| compound | case | theory | remark | result |
|---|---|---|---|---|
| amorphous In-Ga-Zn oxide (In:Ga:Zn = 2:1:2) | Ga atom (bonded to 4 O at 1.81 to 1.88 Å), defect-free, quenched sample 2 | DFT-r2SCAN | such values missed their lab check; a learned potential made the glass | ⁷¹Ga quadrupole coupling constant (C_Q) -11.5 MHz; quadrupolar asymmetry parameter ηQ 0.53 |
| melt-quenched amorphous InGaZnO4 (quench rate 3 K/ps) | Ga atom (with a share of the trapped electrons; neighbours O at 1.82, 1.91 and 1.92 Å; nearest metal Zn at 2.34 Å; 4.51 Å from the defect) at interstitial H (charge -1; as a hydroxyl; nearest metals Ga at 2.4 Å, Zn at 2.5 Å, Ga at 2.5 Å, Zn at 2.7 Å and Zn at 2.8 Å) | HSE06 on r2SCAN geometries | such values missed their lab check; a learned potential made the glass; it may ionize in a larger cell; metals trap two of the electrons, and in HSE06 such forms are almost never as stable as charge +1; includes a lasting rearrangement of the glass | ⁷¹Ga quadrupole coupling constant (C_Q) -27.2 MHz; quadrupolar asymmetry parameter ηQ 0.38 |
| Ga2O3 with an amorphous structure | Ga atom (bonded to 5 O; 3.79 Å from the defect) at an O vacancy holding one H (charge -1; as H on metal; the missing O was bonded to 3 Ga; nearest metals Ga at 1.6 Å, Ga at 1.9 Å, Ga at 2.4 Å, Ga at 3.2 Å and Ga at 3.5 Å) | DFT-r2SCAN | such values missed their lab check; a learned potential made the glass; metals trap two of the electrons, and in HSE06 such forms are almost never as stable as charge +1 | ⁷¹Ga quadrupole coupling constant (C_Q) 28.7 MHz; quadrupolar asymmetry parameter ηQ 0.33 |
| amorphous InGaZnO_x (In/Ga/Zn molar ratio 1/1/2) | Ga atom (bonded to 4 O; 2.90 Å from the defect) at interstitial H (charge +1; as a hydroxyl; nearest metals Ga at 2.4 Å, Zn at 2.5 Å, Zn at 2.6 Å, Zn at 2.8 Å and Ga at 2.9 Å) | LAK on r2SCAN geometries | such values missed their lab check; a learned potential made the glass | ⁷¹Ga quadrupole coupling constant (C_Q) 16.7 MHz |